Calculations on a tin-on-hafnium substitution in monoclinic hafnium oxide (P2$_{1}$/c, #14) (spin-polarized, total moment 1 μB at charge state -1 and 0 μB at charge state -2) with DFT-HSE06 (remark: one charge is never the lowest (negative U); the host also self-traps holes; such energies were too low in their lab check) yield a vertical emission energy if radiative (hole capture at charge -2) of 3.16 eV and a vertical photoionization energy (hole release from charge -1) of 5.45 eV.
With DFT-HSE06, we obtain for an osmium-on-zirconium substitution in baddeleyite (zirconia) (spin-polarized, total moment 2 μB at charge state +2 and 3 μB at charge state +1) (remark: a lower electronic state was found; such energies were too low in their lab check) a vertical emission energy if radiative (electron capture at charge +2) of 2.13 eV and a vertical photoionization energy (electron release from charge +1) of 5.10 eV.
With DD-r²SCAN, we obtain for In on Si's site in 4H-SiC (P63mc) (on the hexagonal site of Si, net spin 1 μB at charge 0 and 0 μB at charge -1) (remark: such values missed their lab check) a vertical emission energy if radiative (electron capture at charge 0) of 2.63 eV, a vertical photoionization energy (electron release from charge -1) of 3.21 eV, a vertical emission energy if radiative (hole capture at charge -1) of 0.29 eV and a vertical photoionization energy (hole release from charge 0) of 0.88 eV.
With HISS, we obtain for interstitial Pt in beta-Si3N4 (P63/m) (net spin 0 μB at charge 0 and 1 μB at charge -1) (remark: one charge is never the lowest (negative U); such values missed their lab check) a vertical emission energy if radiative (electron capture at charge 0) of 0.53 eV, a vertical photoionization energy (electron release from charge -1) of 2.76 eV, a vertical emission energy if radiative (hole capture at charge -1) of 3.87 eV and a vertical photoionization energy (hole release from charge 0) of 6.10 eV.
With DFT-r2SCAN, we obtain for a technetium interstitial in silicon (spin-polarized, total moment 0 μB at charge state +1 and 1 μB at charge state 0) (remark: such energies were too low in their lab check) a vertical emission energy if radiative (electron capture at charge +1) of 0.39 eV, a vertical photoionization energy (electron release from charge 0) of 0.42 eV, a vertical emission energy if radiative (hole capture at charge 0) of 0.35 eV and a vertical photoionization energy (hole release from charge +1) of 0.38 eV.
With DFT-HSE06, we obtain for a tin-on-silicon substitution complexed with a vacant oxygen site in α-quartz silica (spin-polarized, total moment 0 μB at charge state +2 and 1 μB at charge state +1) (remark: it has rearranged away from the named sites; one charge is never the lowest (negative U); an unsure charge correction; such energies were too low in their lab check) a vertical emission energy if radiative (electron capture at charge +2) of 2.78 eV, a vertical photoionization energy (electron release from charge +1) of 7.75 eV, a vertical emission energy if radiative (hole capture at charge +1) of 0.07 eV and a vertical photoionization energy (hole release from charge +2) of 5.04 eV.
With HISS, we obtain for a mercury-on-gallium substitution in gallium nitride (spin-polarized, total moment 1 μB at charge state 0 and 0 μB at charge state -1) (remark: such values missed their lab check) a vertical emission energy if radiative (electron capture at charge 0) of 2.43 eV, a vertical photoionization energy (electron release from charge -1) of 3.56 eV, a vertical emission energy if radiative (hole capture at charge -1) of 0.50 eV and a vertical photoionization energy (hole release from charge 0) of 1.63 eV.